First-principles data

crystal & symmetry & system & theory & remark & smallest-magnitude principal value of the ²⁹Si hyperfine tensor [MHz] & ²⁹Si A-tensor principal component of second-largest magnitude [MHz] & largest-magnitude principal component of A(²⁹Si) [MHz] \\
\hline
Si-I & - & substitutional gold, charge +1, spin 1, about Cs symmetry, nucleus: Si with 4 Si at 2.34 to 2.36 Å, 3.88 Å from the atom with the most spin, mean of 2 alike & hybrid DFT (HSE06) & the ground state is unsure; the isotropic part lacks core polarization & -2.44 & -2.77 & -8.89 \\
beta-Si3N4 & - & carbon on the silicon site paired with interstitial hydrogen, charge 0, spin 1/2, about Cs symmetry, nucleus: Si with 4 N at 1.72 to 1.77 Å, 2.72 Å from the atom with the most spin, mean of 2 alike & hybrid DFT (HSE06) & this charge is never the stable one; the isotropic part lacks core polarization & -25.1 & -25.6 & -30.9 \\
4H-SiC & - & fluorine on the carbon site, 4H polytype, charge +2, spin 1/2, on the quasi-cubic site of C, about Cs symmetry, nucleus: Si with 4 C at 1.88 to 1.89 Å, 3.14 Å from the atom with the most spin & hybrid DFT (HSE06) & this charge is never the stable one; the isotropic part lacks core polarization & -107 & -107 & -110 \\
alpha-quartz SiO2 & P3221 & Sc on Si's site, charge +1, spin 1, about C1 symmetry, nucleus: Si with 4 O at 1.59 to 1.67 Å, 3.96 Å from the atom with the most spin & hybrid DFT (HSE06) & a lower, rearranged state exists; the isotropic part lacks core polarization & 17.6 & 19.1 & 19.6 \\